First-principles data

a (210)-oriented NZr surface (space group Fm-3m, No. 225) (15.4 Å thick slab, stepped cleavage, 4.59 × 10.25 Å surface cell, N atom 1.89 Å below the topmost atom) was studied in DFT (r2SCAN) (remark: r2SCAN probably overstates the clean faces' magnetism), where its net Bader charge equals -1.86 e, its d_min(N-Zr) equals 2.093 Å and its atomic magnetic moment equals 0.00 μ_B. The (10-11) surface of Re (space group P63/mmc) (16.8 Å slab, cut between atomic planes 1.75 Å apart, reconstructed in a cell of 5.24 × 5.51 Å at 105°, for the Re atom 0.03 Å below the outermost atom) was studied in DFT (r2SCAN) (remark: in r2SCAN the structure is unstable, or nearly so, even before it's strained), where its net Bader charge equals -0.11 e and its minimum Re-Re distance equals 2.505 Å. Within DFT (r2SCAN), a (110)-oriented F₂Sr surface (space group Fm-3m, No. 225) (16.4 Å fluorite-type slab cut with steps, 4.09 × 11.58 Å surface cell, the Sr at 2.04 Å below the outermost atom) is found to have a net Bader charge of 1.72 e and a d_min(Sr-F) of 2.438 Å. a (101)-oriented Al₃Ta surface (space group I4/mmm, No. 139) (D022 structure, stepped termination, 17.5 Å slab, in-plane cell a = 5.04 Å, b = 7.40 Å, γ = 73°, Al site 0.73 Å beneath the outermost atom) was studied in DFT (r2SCAN) (remark: r2SCAN probably overstates the clean faces' magnetism), where its net Bader charge equals 0.18 e, its minimum Al-Al distance equals 2.682 Å and its atomic magnetic moment equals 0.00 μ_B. Within DFT (r2SCAN), a (210)-oriented OSr surface (space group Fm-3m, No. 225) (16.2 Å thick slab, stepped cleavage, 5.16 × 11.54 Å surface cell, O atom 0.07 Å below the topmost atom) (remark: may depend on the slab's thickness) is found to have a net Bader charge of -1.55 e and a d_min(O-Sr) of 2.389 Å. The (10-11) surface of LiNbO3 (space group R3c) (LiNbO3-type structure, 16.9 Å slab, with a stepped cut in a cell of 5.50 × 9.11 Å at 94°, on one of the slab's two faces, for the outermost O atom) was studied in DFT (r2SCAN) (remark: may depend on the slab's thickness; the slab may have begun to change phase, so it may depend on the thickness), where its net Bader charge equals -0.90 e and its d_min(O-Nb) equals 1.703 Å. Within DFT (r2SCAN), a (111)-oriented CZr surface (space group Fm-3m, No. 225) (Zr, 1.33 Å below the outermost atom, stepped cut of a 16.3 Å slab, 6.66 × 6.66 Å cell, 60° between the cell edges) (remark: may depend on the slab's thickness; r2SCAN probably overstates the clean faces' magnetism; the clean faces are a reconstruction, which may need heat to form) is found to have a net Bader charge of 1.59 e and an atomic magnetic moment of 0.17 μ_B. Within DFT (r2SCAN), a (01-12)-oriented CW surface (space group P-6m2, No. 187) (WC-type, stepped cut, slab 16.1 Å, a × b = 5.79 × 5.82 Å, one face, W 1.23 Å deeper than the outermost atom) (remark: r2SCAN probably overstates the clean faces' magnetism) is found to have a net Bader charge of 1.54 e and a d_min(W-C) of 2.151 Å. a (10-11)-oriented LiO₃Ta surface (space group R3c, No. 161) (LiNbO₃-type, stepped cut, 16.9 Å slab, 5.47 × 9.09 Å cell with a 86° angle, one face, O 0.09 Å deeper than the outermost atom) was studied in DFT (r2SCAN) (remark: may depend on the slab's thickness; the slab may have begun to change phase, so it may depend on the thickness), where its net Bader charge equals -1.13 e and its d_min(O-Ta) equals 1.768 Å. Within DFT (r2SCAN), a (001)-oriented GeNi surface (space group Pnma, No. 62) (MnP-type structure, axes b < a < c, 17.4 Å slab, cut between atomic planes 1.00 Å apart, with Ge outermost on both sides, reconstructed in a cell of 5.31 × 6.91 Å, for the Ge atom 1.71 Å below the outermost atom) is found to have a net Bader charge of 0.06 e and a d_min(Ge-Ni) of 2.289 Å.